formula & symmetry & expt. & functional & remark & result \\
\hline
B3 beryllium sulfide & - & - & DFT (r2SCAN) & - & electronic permittivity 4.94; ionic permittivity 2.12; refractive index 2.22; birefringence 0.000; reflectance below the gap 0.144; electronic polarisability 3.91 Å³ per formula unit \\
LiNdGeO4 & Pbcn & - & DFT (r2SCAN) & - & electronic permittivity 3.69; ionic permittivity 9.78; refractive index 1.92; birefringence 0.012; reflectance below the gap 0.099; electronic polarisability 9.31 Å³ per formula unit \\
bismuth vanadium oxide Bi4V2O11 & Cm, No. 8 & Bi2VO5.5 (alloy): refractive index = 2.42 (visible range, exact wavelength not stated; sol-gel film annealed at 650 C, spectroscopic ellipsometry) & hybrid DFT (HSE06) & - & electronic permittivity 4.85; refractive index 2.20; birefringence 0.087; reflectance below the gap 0.141; electronic polarisability 34.4 Å³ per formula unit \\
Na2ZrGe2O7 & P-1 & - & DFT (r2SCAN) & - & electronic permittivity 3.15; ionic permittivity 8.58; refractive index 1.78; birefringence 0.073; reflectance below the gap 0.078; electronic polarisability 16.1 Å³ per formula unit \\
HfTa(PO4)3 & R3c, No. 161 & - & DFT (r2SCAN) & - & electronic permittivity 2.93; ionic permittivity 6.16; refractive index 1.71; birefringence 0.028; reflectance below the gap 0.069; electronic polarisability 23.4 Å³ per formula unit \\
ZrS2 (zirconium disulfide) & R-3m, No. 166 & ZrS2 (P-3m1): electronic permittivity = 9.23 (in the basal plane, infrared reflectivity), refractive index = 3.14 (at 589 nm, middle principal value) & r²SCAN and r²SCAN+rVV10 & - & electronic permittivity 7.78; ionic permittivity 22.4; refractive index 2.79; birefringence 0.899; reflectance below the gap 0.223; electronic polarisability 11.6 Å³ per formula unit \\
potassium praseodymium palladium oxide KPrPdO3 & C2/m, No. 12 & - & DFT (r2SCAN) & - & electronic permittivity 5.11; ionic permittivity 7.71; refractive index 2.26; birefringence 0.521; reflectance below the gap 0.149; electronic polarisability 13.1 Å³ per formula unit \\
BaRhTeO6 & P312 & - & hybrid DFT (HSE06) & - & electronic permittivity 4.02; refractive index 2.00; birefringence 0.348; reflectance below the gap 0.112; electronic polarisability 16.5 Å³ per formula unit \\
praseodymium nickel zirconium oxide Pr2NiZrO6 & P2_1/c, No. 14 & - & hybrid DFT (HSE06) & - & electronic permittivity 4.42; refractive index 2.10; birefringence 0.043; reflectance below the gap 0.126; electronic polarisability 16.5 Å³ per formula unit \\
strontium niobium molybdenum oxide Sr2NbMoO6 & C2/m, No. 12 & - & r²SCAN+U and HSE06 & - & electronic permittivity 5.81; ionic permittivity 16.6; refractive index 2.41; birefringence 0.068; reflectance below the gap 0.171; electronic polarisability 19.3 Å³ per formula unit \\
Ag5BiF8 & I-4m2 & - & DFT (r2SCAN) & has imaginary modes & electronic permittivity 3.75; ionic permittivity 10.2; refractive index 1.94; birefringence 0.061; reflectance below the gap 0.102; electronic polarisability 23.7 Å³ per formula unit \\
YAgF4 & P4/mmm & - & hybrid DFT (HSE06) & - & electronic permittivity 2.45; refractive index 1.56; birefringence 0.003; reflectance below the gap 0.048; electronic polarisability 6.62 Å³ per formula unit \\
AgGaGeSe4 & I-4, No. 82 & - & hybrid DFT (HSE06) & - & electronic permittivity 6.72; refractive index 2.59; birefringence 0.018; reflectance below the gap 0.196; electronic polarisability 27.8 Å³ per formula unit \\
LiZn(CO3)(OH) & Pmn2_1, No. 31 & - & hybrid DFT (HSE06) & - & electronic permittivity 2.42; refractive index 1.56; birefringence 0.148; reflectance below the gap 0.047; electronic polarisability 6.40 Å³ per formula unit \\
strontium lanthanum tin nitride SrLa2SnN4 & Cmcm, No. 63 & - & DFT (r2SCAN) & has imaginary modes & electronic permittivity 7.05; refractive index 2.65; birefringence 0.108; reflectance below the gap 0.205; electronic polarisability 23.3 Å³ per formula unit; highest polar longitudinal frequency 718 cm-1 \\
silver titanium oxide Ag2Ti4O9 & C2/m, No. 12 & - & hybrid DFT (HSE06) & - & electronic permittivity 4.76; refractive index 2.18; birefringence 0.029; reflectance below the gap 0.138; electronic polarisability 24.7 Å³ per formula unit \\
cubic sodium selenoantimonate & I-43m, No. 217 & - & hybrid DFT (HSE06) & - & electronic permittivity 5.27; refractive index 2.30; birefringence 0.000; reflectance below the gap 0.155; electronic polarisability 28.7 Å³ per formula unit \\
La6Ti2O5S8 & P2_1/m, No. 11 & - & hybrid DFT (HSE06) & - & electronic permittivity 6.15; refractive index 2.48; birefringence 0.047; reflectance below the gap 0.181; electronic polarisability 63.2 Å³ per formula unit \\
AgGaTeS & Cc, No. 9 & - & r²SCAN and r²SCAN+rVV10 & - & electronic permittivity 8.08; ionic permittivity 2.76; refractive index 2.84; birefringence 0.086; reflectance below the gap 0.230; electronic polarisability 17.0 Å³ per formula unit \\
ErSF & P4/nmm, No. 129 & - & hybrid DFT (HSE06) & - & electronic permittivity 5.14; refractive index 2.27; birefringence 0.280; reflectance below the gap 0.150; electronic polarisability 6.48 Å³ per formula unit \\
K2NiFe(CN)6 & Fm-3m & - & hybrid DFT (HSE06) & - & electronic permittivity 2.77; refractive index 1.66; birefringence 0.000; reflectance below the gap 0.062; electronic polarisability 23.2 Å³ per formula unit \\
CaGe2O5 & P-1 & - & hybrid DFT (HSE06) & - & electronic permittivity 3.40; refractive index 1.84; birefringence 0.055; reflectance below the gap 0.088; electronic polarisability 9.63 Å³ per formula unit \\
CdSnAsP & I2_12_12_1, No. 24 & - & r²SCAN and r²SCAN+rVV10 & - & electronic permittivity 12.3; ionic permittivity 2.71; refractive index 3.51; birefringence 0.086; reflectance below the gap 0.310; electronic polarisability 20.0 Å³ per formula unit \\
terbium tungsten boride TbWB4 & Pbam, No. 55 & - & DFT (r2SCAN) & - & electronic permittivity 30.1; ionic permittivity 5.72; refractive index 5.49; birefringence 0.586; reflectance below the gap 0.478; electronic polarisability 13.8 Å³ per formula unit \\
Cd5Te4S & R3m, No. 160 & - & r²SCAN and r²SCAN+rVV10 & - & electronic permittivity 7.29; ionic permittivity 3.36; refractive index 2.70; birefringence 0.010; reflectance below the gap 0.211; electronic polarisability 52.6 Å³ per formula unit \\
NiTiTeO6 & P-31c, No. 163 & - & hybrid DFT (HSE06) & - & electronic permittivity 4.48; refractive index 2.12; birefringence 0.275; reflectance below the gap 0.128; electronic polarisability 12.6 Å³ per formula unit \\
NaC2O3N2H3 & P2_1/m, No. 11 & - & hybrid DFT (HSE06) & - & electronic permittivity 2.87; refractive index 1.69; birefringence 0.648; reflectance below the gap 0.066; electronic polarisability 10.0 Å³ per formula unit \\
strontium zinc hafnium sulfide Sr2ZnHfS5 & Cmc2_1, No. 36 & - & DFT (r2SCAN) & - & electronic permittivity 5.73; ionic permittivity 15.9; refractive index 2.39; birefringence 0.213; reflectance below the gap 0.169; electronic polarisability 30.0 Å³ per formula unit \\
Ba4BiSbO8 & Cmmm & - & hybrid DFT (HSE06) & - & electronic permittivity 4.22; refractive index 2.05; birefringence 0.027; reflectance below the gap 0.119; electronic polarisability 30.6 Å³ per formula unit \\
K-dawsonite (potassium aluminum carbonate hydroxide) & - & refractive index = 1.502 (at 589 nm, least principal value) & hybrid DFT (HSE06) & - & electronic permittivity 2.36; refractive index 1.53; birefringence 0.130; reflectance below the gap 0.045; electronic polarisability 7.86 Å³ per formula unit \\
strontium niobium nitride Sr2NbN3 & C2/c, No. 15 & - & DFT (r2SCAN) & - & electronic permittivity 5.55; ionic permittivity 9.27; refractive index 2.36; birefringence 0.072; reflectance below the gap 0.163; electronic polarisability 15.3 Å³ per formula unit \\
yttrium molybdenum oxide Y3MoO7 & C222_1, No. 20 & - & hybrid DFT (HSE06) & - & electronic permittivity 4.42; refractive index 2.10; birefringence 0.048; reflectance below the gap 0.126; electronic polarisability 18.3 Å³ per formula unit \\